GGA-PBE predicts that RuS2 (P-3m1) (remark: doubtful: it includes the strain energy of another functional's geometry) has a total energy with respect to the pyrite-type structure of 389.8 meV atom⁻¹.
optB88-vdW predicts that PdSe<sub>2</sub> (Pbca) (remark: doubtful: it includes the strain energy of another functional's geometry) has a total energy with respect to the pyrite-type structure of -0.160 meV atom⁻¹.
MS2 gives RuSe<sub>2</sub> (P6<sub>3</sub>/mmc) (remark: doubtful: it includes the strain energy of another functional's geometry) a total energy with respect to the pyrite-type structure of 382.9 meV atom⁻¹.